O vacancy near an interface of the HfO2/SiO2/Si(001) stack, in a-HfO2, 1.1 Å from interface 2, the first SiO2–HfO2 interface, 3-fold Hf-coordinated site by r²SCAN (remark: one site in one model; shallow levels aren't counted; a lower structure may be missing) -> thermodynamically stable charge state with the Fermi level at the Si valence band maximum 2 e, q(EF = EC), Si 0.00 e
Ga2O3 (amorphous), O atom (bonded to 3 Ga; 3.32 Å from the defect) at an O vacancy (charge 0; the missing O was bonded to 3 Ga; nearest metals Ga at 1.4 Å, Ga at 1.5 Å, Ga at 2.3 Å, Ga at 3.2 Å and Ga at 3.6 Å) by r²SCAN (remark: such values missed their lab check; a learned potential made the glass) -> oxygen-17 quadrupolar coupling C_Q 4.00 MHz, EFG asymmetry parameter η 0.05
α-quartz SiO2 in P3221, Al on Si's site next to interstitial F, charge -1, spin 1/2, about C1 symmetry, nucleus: O with 1 Si at 1.70 Å and 1 Al at 1.83 Å, with the most spin by r2SCAN on HSE06 geometries -> quadrupolar coupling constant χ of oxygen-17 -10.4 MHz, ∫(ρ↑ − ρ↓) dV over the atom's Voronoi cell 0.698 electrons
gas-phase ligand exchange Ni(CH2CHCH2)Cp + AlH3 → NiH(CH2CHCH2) + AlH2Cp by ωB97X-D3(BJ) -> S(products) − S(reactants) at 298 K and 1 bar 41.1 J/(mol K), ΔZPE of reaction 3.0 kJ/mol
a-Ga-Zn-O (cation ratio Ga:Zn = 5:1), O atom (bonded to 4 Ga; 2.78 Å from the defect) at an O vacancy holding one H (charge +1; as H on metal; the missing O was bonded to 2 Ga and 1 Zn; nearest metals Ga at 1.9 Å, Ga at 2.0 Å, Ga at 3.2 Å, Ga at 3.3 Å and Zn at 3.5 Å) by r²SCAN (remark: not checked against measurements; a learned potential made the glass; without the cell's charged background, about 0.2 eV higher per unit of positive charge; with the core hole its sign may differ) -> initial-state ΔBE(O 1s) vs. the O mean in the defect-free film 0.33 eV, O 1s binding energy shift in the initial-state approximation, relative to the same atom without the defect 0.07 eV
clean (0001) surface of ruthenium, reaction Hf(NMe2)4 → C8H23HfN4* + H* (by C-H scission; Hf(NMe2)4 = tetrakis(dimethylamido)hafnium), 10 Pa gas pressure, 1.01 nm² cell by transition-state theory on r2SCAN+rVV10 (remark: this method missed its lab check on sticking probabilities; crowded by its periodic images) -> Arrhenius activation energy of the reaction from the adsorbed state at 250 °C 0.32 eV, base-10 logarithm of the Arrhenius A factor for reaction from the adsorbed precursor state in s⁻¹ at 250 °C 13.1, log10[k(250 °C)/s⁻¹] for the adsorbed precursor state reacting 10.1, log10 of the back-reaction rate constant in s⁻¹ at 250 °C 3.9, log10 of the fraction of impinging molecules that react at 250 °C 0.0
atomic N adsorbed on amorphous HfO2 with 6.7 F per nm², surface concentration 0.84E14 cm-2 by ωB97M-V//r2SCAN+rVV10 (remark: not checked against measurements; one small patch, and a learned potential made the glass; the surface is metastable, as it has a lower form; a bond of the surface opens) -> E_slab+ads − E_slab − E_ads,free -1.43 eV, adsorption energy referenced to half a gas-phase N2 molecule 3.57 eV
4H-SiC, boron interstitial, spin-polarized, total moment 1 μB at charge state 0 and 0 μB at charge state -1 by HSE06 + one-dimensional multiphonon theory (remark: one charge is never the lowest (negative U); such values missed their lab check badly, and real capture can be far faster) -> direct multiphonon electron capture cross-section at 300 K, charge state 0 9.8e-15 cm², direct multiphonon electron capture cross-section at 150 K, charge state 0 1.6e-14 cm², direct multiphonon electron capture cross-section at 450 K, charge state 0 6.9e-15 cm², direct multiphonon rate coefficient for electron capture at T = 300 K into the defect with initial charge q = 0 1.9e-07 cm³/s, thermal activation energy of σn near 300 K, electron capture at q = 0 -0.02 eV
Ti in place of one Ru atom 4.2 Å below the Ru/Si-terminated CsCl-type RuSi(110) surface by rev-vdW-DF2 (remark: this method missed its lab check on pure metals) -> substitution energy E_sub (Ti on the Ru site, elemental solid reference states) 0.90 eV
one Pd atom on freestanding single-layer h-BN with an isolated B monovacancy, TS for passing through the sheet by r2SCAN+rVV10 -> E_def of the sheet 1.11 eV
the reaction cyclo[CH2CH2CH2CH2CH]* → cyclo[CH2CH2CH2CHCH]* + H* on Al/Rh-terminated RhAl(110) by r2SCAN+rVV10//rev-vdW-DF2 (remark: not checked against measurements) -> ΔEr (each adsorbed species calculated separately) -0.78 eV
interstitial H in amorphous In-Ga-Zn-O with an In:Ga:Zn atomic ratio of 1:1:2, S7 (162-atom structural model) by HISS (remark: a learned potential made the glass; not checked against measurements; corrected for the glass's own relaxation) -> (+1/-1) CTL below the CBM (minimum-energy site for each charge, hydridic H only at -1) -0.38 eV, CTL (+1/-1) depth from the CBM, most stable site at each charge -0.18 eV
pristine (111) facet of Cu, ordered monolayer of the sulfonic acid C12H26O3S (R-SO3H → RSO3* + ½ H2, R = dodecyl), grafting density 5.21 molecules/nm², 2 per simulation cell by rev-vdW-DF2 (remark: not checked against measurements) -> monolayer formation energy per molecule from the uncoated substrate and the vapor (negative values favorable) -1.84 eV, SAM formation energy per area vs the unfunctionalized surface and gas-phase precursor (favorable when negative) -9.6 eV/nm², bare-surface work function Φ0 5.07 eV
orthorhombic Si2N2O in Cmc21, migration of the tin interstitial, path: the lowest for long-range travel along one line, charge +2 by r²SCAN (remark: not checked against measurements) -> ΔP_min, lowest principal value of the transition-state elastic dipole tensor less the orientational average of the ground-state one (P > 0 for expansion) -5.0 eV, ΔP2 (ΔP1 ≤ ΔP2 ≤ ΔP3), principal values of the saddle-point elastic dipole minus the orientation-averaged ground-state dipole, positive = expansive -0.8 eV, largest eigenvalue of ΔPij = Pij(saddle) − ⟨Pij(ground state)⟩ averaged over orientations (positive for lattice expansion) 10.1 eV
transition-state structure for vapor-phase formation of WClF5 and SiF(OSiH3)3 from WF6 and SiCl(OSiH3)3, singlet path; second reactant: a molecular model of a chloride; surface modeled: silica by ωB97X-D3(BJ) -> r_W–F (breaking bond) 2.13 Å, bond order (Mayer) of the W–F bond undergoing cleavage 0.41, r_Si–Cl (breaking bond) 2.37 Å, bond order (Mayer) of the Si–Cl bond undergoing cleavage 0.56, W···Cl separation in the nascent bond 2.48 Å, Mayer bond order between the bond-forming W and Cl atoms 0.70
dissociation of adsorbed SiCl2I2 into SiCl2I* and I* on Si-terminated C54 TiSi2(111) by r2SCAN+rVV10//rev-vdW-DF2 (remark: the same calculation in rev-vdW-DF2 missed its lab check) -> intrinsic activation energy of the surface step, from the adsorbed reactant 0.29 eV, transition-state energy relative to the gas-phase reactant -0.29 eV
a-In-Zn-O (cation ratio In:Zn = 1:1), O atom (bonded to 2 In and 2 Zn; 3.37 Å from the defect) at interstitial H (charge -1; as H on metal; nearest metals In at 2.0 Å, In at 2.0 Å, Zn at 2.8 Å, In at 2.9 Å and In at 3.8 Å) by LAK on r2SCAN geometries (remark: such values missed their lab check; a learned potential made the glass; usually not the lowest form at this charge) -> oxygen-17 quadrupolar coupling C_Q -2.67 MHz
beta-Si3N4, palladium replacing silicon, lowest-energy configuration for each charge state by DD-r2SCAN (remark: the supercell may bias an open shell's anisotropy; not checked against measurements) -> gradient of formation energy against tensile biaxial strain, (001) plane, charge -2, p-type limit (EF at VBM) -255 meV/%, rate of change of the formation energy with uniaxial-stress tensile strain along [100], q = -2, Fermi energy at the valence band edge, lowest value over orientations -117 meV/%, max. dE_f/dε over orientations (uniaxial stress ∥ [100], tensile ε > 0, q = -2, EF = E_VBM) -10 meV/%
the reaction ScCl2* → ScCl* + Cl* on Sc/Si-terminated ScSi(010) (axes c < a < b) by harmonic transition-state theory on r2SCAN+rVV10//rev-vdW-DF2 (remark: the same calculation in rev-vdW-DF2 missed its lab check on barriers; the program warned about an electronic state; no saddle was found on the path) -> log10 k_fwd (s⁻¹) at 200 °C 2.7, log10 k_fwd (s⁻¹) at 300 °C 4.7, log10 k_fwd (s⁻¹) at 400 °C 6.0, log₁₀(k_−1/s⁻¹), reverse step, per site with θ = 1 for each reacting adsorbate, T = 300 °C 12.1
a-Ga-Zn-O (cation ratio Ga:Zn = 2:1), Ga atom (neighbours O at 1.86, 1.88, 1.93 and 1.97 Å; nearest metal Ga at 2.77 Å; 2.04 Å from the defect) at an O vacancy (charge +1; the missing O was bonded to 2 Ga and 2 Zn; nearest metals Ga at 1.8 Å, Ga at 2.0 Å, Zn at 2.5 Å, Zn at 2.5 Å and Zn at 2.8 Å) by HSE06 on r2SCAN geometries (remark: a learned potential made the glass; this form is never the stable one in HSE06) -> atomic s spin population ρs in the PAW sphere 0.036 electrons, α minus β p-electron population in the atom's PAW sphere 0.038 electrons, d-orbital spin population in the atom's PAW sphere 0.013 electrons
Ni(acac)2 adsorbed on Al/Ni-terminated NiAl(110) precovered with 7.3 CH3 per nm², 1.64 nm² cell, acac: acetylacetonate by optB88-vdW//rev-vdW-DF2 (remark: the same calculation in rev-vdW-DF2 missed its lab check on clean surfaces) -> chemisorption or physisorption energy (negative if bound) -1.13 eV
bare CoSi2(111), ending in a Si-Co-Si trilayer, surface Co atom (bonded to 7 Si, and to W of the adsorbate; 0.6 Å below the adsorbate-free surface's top heavy atom) beside reacted W(CO)6 (split into C5O5W (on Co and Si) and CO (on Co)), coverage 0.91 per nm² by PBEsol ΔSCF on r2SCAN+rVV10 geometries (remark: its lab check passed, but had no case like this; its calibration, in a metal, may not carry over; other products may be lower) -> Fermi-referenced Co 2p3/2 XPS binding energy calibrated to a single measured peak 778.42 eV
wurtzite GaN with 16.7% Sc on the cation sublattice, the Sc atoms occupying only every other basal plane, stress-free Ga40Sc8N48 supercell, coherent polarization reversal via the layered hexagonal structure by r²SCAN (remark: the same calculation in r2SCAN+rVV10 missed its lab check; real films switch at far lower fields) -> intrinsic Ec from the steepest slope of the path (forward) 34.4 MV/cm, theoretical intrinsic coercivity from the steepest slope of the polarization-reversal path, backward 34.4 MV/cm
(311) twin grain boundary in C11b MoSi2 by RPBE (remark: not checked against measurements) -> GB energy 2.033 J m-2
CF3I⁻(g) → CF3⁻(g) + I(g) by ωB97M-V//ωB97X-D3(BJ) (remark: not checked against measurements) -> energy change on dissociation at 0 K 1.62 eV
Al(N(CH3)2)2(Me-amd) adsorbed on Al/Co-terminated CoAl(110), Me-amd: N,N'-dimethylacetamidinate by RPBE//rev-vdW-DF2 (remark: the same calculation in rev-vdW-DF2 missed its lab check) -> chemisorption or physisorption energy (negative if bound) 0.31 eV, formation energy relative to Al(s), CH4(g), NH3(g) and H2(g) 9.03 eV
InGaZnO4 (amorphous), O atom (bonded to 2 In and 1 Ga; 2.86 Å from the defect) at an O vacancy holding one H (charge +1; as H on metal; the missing O was bonded to 2 Ga and 1 Zn; nearest metals Ga at 1.8 Å, Zn at 2.0 Å, Ga at 2.8 Å, In at 2.9 Å and In at 3.4 Å) by r²SCAN (remark: such values missed their lab check; a learned potential made the glass; includes a lasting rearrangement of the glass) -> oxygen-17 quadrupolar coupling C_Q 5.21 MHz, EFG asymmetry parameter η 0.34
V_O with added F near the a-SiO2/a-InGaZnO4 interface, 2.2 Å from interface 1 on the amorphous InGaZnO4 side by r²SCAN (remark: one site in one model; not checked against measurements) -> dissociation energy for release of a free F atom, defect charge q = +1 in both initial and final states 6.24 eV
amorphous In-Ga-Zn-O (In:Ga:Zn = 2:3:1), O atom (bonded to 3 Ga; 2.93 Å from the defect) at interstitial H (charge -1; as H on metal; nearest metals Ga at 1.8 Å, In at 2.0 Å, Ga at 2.8 Å, Ga at 3.0 Å and Ga at 3.2 Å) by r²SCAN (remark: such values missed their lab check; a learned potential made the glass; usually not the lowest form at this charge) -> oxygen-17 quadrupolar coupling C_Q 6.15 MHz, EFG asymmetry parameter η 0.47
isolated neutral Be–Rh atom pair, ΔE = E_pair − ΣE_atom, lowest electronic state identified by scalar-relativistic CCSD(T) (remark: not checked against measurements) -> interaction potential at an internuclear distance of 1.5 Å -0.237 eV, interaction potential at an internuclear distance of 1.6 Å -1.344 eV
amorphous In-Ga-Zn-O (In:Ga:Zn = 2:1:1), O atom (bonded to 3 In and 1 Ga; 3.45 Å from the defect) at interstitial H (charge -1; as H on metal; nearest metals In at 1.8 Å, Zn at 2.0 Å, In at 2.8 Å, In at 2.9 Å and Ga at 2.9 Å) by LAK on r2SCAN geometries (remark: such values missed their lab check; a learned potential made the glass; usually not the lowest form at this charge) -> oxygen-17 quadrupolar coupling C_Q 3.92 MHz
polar orthorhombic ZrO2 containing Ge on 3.12% of cation sites and uncompensated V_O on 1.56% of O sites, σ = 0, single SQS configuration, Zr31GeO63 by LDA (remark: not checked against measurements) -> mean static k value at fixed strain 26.3, average high-frequency dielectric constant ε∞ 5.56, static k value along the long a-axis at fixed strain 25.0, εb at fixed strain (static) 26.8, static dielectric tensor component ε33 at fixed strain, with 3 along the polar axis c 27.1